DFT results

With r²SCAN+SOC, we obtain for hole transport in In2O7P2 (P21/c, No. 14) (remark: The holes are so heavy that they may hop rather than move in bands, which the calculation assumes) a thermopower S with 1e+18 carriers/cm³ at 600 K of 771 uV/K, a thermopower S with 1e+19 carriers/cm³ at 600 K of 572 uV/K, a thermopower S with 1e+20 carriers/cm³ at 600 K of 374 uV/K and a thermopower S with 1e+21 carriers/cm³ at 600 K of 178 uV/K.

Calculations on hole transport in terbium tin sulfide (Tb2SnS5) (Pbam, No. 55) with hybrid DFT (HSE06) yield a thermopower S with 1e+18 carriers/cm³ at 600 K of 660 uV/K, a thermopower S with 1e+19 carriers/cm³ at 600 K of 463 uV/K, a thermopower S with 1e+20 carriers/cm³ at 600 K of 272 uV/K and a thermopower S with 1e+21 carriers/cm³ at 600 K of 117 uV/K.

With HSE06+SOC, we obtain for hole transport in SrCaAgBi intermetallic (F-43m, No. 216) a thermopower S with 1e+18 carriers/cm³ at 600 K of -28 uV/K, a thermopower S with 1e+19 carriers/cm³ at 600 K of -7 uV/K, a thermopower S with 1e+20 carriers/cm³ at 600 K of 117 uV/K and a thermopower S with 1e+21 carriers/cm³ at 600 K of 66 uV/K.

Calculations on hole transport in barium silver titanium fluoride (BaAg2TiF8) (P2/m, No. 10) with r²SCAN+SOC (remark: The holes are so heavy that they may hop rather than move in bands, which the calculation assumes) yield a thermopower S with 1e+18 carriers/cm³ at 600 K of 791 uV/K, a thermopower S with 1e+19 carriers/cm³ at 600 K of 593 uV/K, a thermopower S with 1e+20 carriers/cm³ at 600 K of 394 uV/K and a thermopower S with 1e+21 carriers/cm³ at 600 K of 189 uV/K.